First-principles data

HSE06 predicts that ordered Sn0.25Ge0.75(1 1 0) [#25] (film thickness: 10.6 Å, termination: H) has a theoretical band gap of 1.38 eV.
MACE-MPA-0 (machine-learned potential) gives SrPtAl2 [R-3m] a bulk modulus of 71 GPa.
HSE06 predicts that VHfTaC3(1 1 0) [#107] (6.6-Å-thick slab) has a theoretical band gap of 0.00 eV.
optB88-vdW gives LaCrS3(0 0 1) [#62] (6.5-Å-thick slab) a largest spin moment on one atom of 3.066 μB.
r2SCAN predicts that Ca2Mg2Cu(11-20) [#166] (10.4-Å-thick slab) has a surface energy of 0.70 J/m².
r2SCAN predicts that a neutral vacancy on the rubidium sublattice (V(Rb)) in ordered Rb0.5Na0.5MgP [#99] (supercell of 24 atoms) has a mean outward shift of the defect site's first shell of neighbours of -0.068 Å and a largest shift of a host atom of 0.189 Å.
PBEsol predicts that LiCo2IO6 [#146] has a volume of 9.7 Å³ per atom.
PET-OMat-S (machine-learned potential) predicts that the (110) surface of MgNi2Al [Fm-3m] (4.1 Å film) has a surface energy of 1.20 J/m².